[r2SCAN+U] Ni2CrVO6 [R3]: net magnetization = 0.10 μB/atom
[r2SCAN+rVV10] BaZnO2 (barium zincate) [Pbca]: net magnetization = 0.00 μB/atom
[r²SCAN] Pb3ZnO4 [I-43m]: net magnetization = 0.00 μB/atom
[r2SCAN+U] YCuO2 [Pnnm]: net magnetization = 0.00 μB/atom
[r²SCAN] Mg3N2 (magnesium nitride) [Pbcn]: net magnetization = 0.00 μB/atom
[r²SCAN] KBaYMoO6 [F-43m]: net magnetization = 0.00 μB/atom
[r2SCAN+rVV10] SrThAsP [R3m]: net magnetization = 0.00 μB/atom
[r²SCAN] Mg3GeN [Pm-3m] (remark: the magnetic order is undecided): net magnetization = 0.04 μB/atom
[r²SCAN] CaCu4P2 [Cmmm]: net magnetization = 0.00 μB/atom
[HSE] Ca11Si6C6 [P2_1/c]: net magnetization = 0.00 μB/atom
[r²SCAN] Cu3Ge18O32 [Cm]: net magnetization = 0.00 μB/atom
[r²SCAN] TaO2 [Fm-3m]: net magnetization = 0.33 μB/atom
[r²SCAN] ordered Na0.5Li0.5Au2 [F-43m]: net magnetization = 0.00 μB/atom
[r2SCAN+U] FeInF5 [C2/c]: net magnetization = 0.00 μB/atom
[r²SCAN] NaSc2O3 [P-3m1]: net magnetization = 0.00 μB/atom
[HSE06+D3] B6O7N5H11 [P-1]: net magnetization = 0.00 μB/atom
[r²SCAN] ordered In0.25Ga0.75N [P6_3mc]: net magnetization = 0.00 μB/atom
[r²SCAN] Sc3O4 [Fd-3m] (remark: the magnetic order is undecided): net magnetization = 0.06 μB/atom
[r²SCAN] Ru2IrZnSi2 [P-3m1]: net magnetization = 0.00 μB/atom
[r²SCAN] La4NdRu4As2P2O6 [I4mm] (remark: 4f moments left out): net magnetization = 0.00 μB/atom
[r²SCAN] TbNi4Au [F-43m] (remark: 4f moments left out): net magnetization = 0.22 μB/atom
[HSE] BiCd2BF4 [C2]: net magnetization = 0.00 μB/atom
[r2SCAN+U] Cu3ZrO4 [C2/m]: net magnetization = 0.00 μB/atom
[r2SCAN+rVV10] KMgHF2 [P-3m1]: net magnetization = 0.00 μB/atom